Calculated properties

1. orthorhombic Mg8SeTe7 (Pmm2, No. 25): B3LYP bulk modulus B 36 GPa
2. monoclinic InGa4NAs4 (Cm, No. 8): DFT-PBEsol bulk modulus B 74 GPa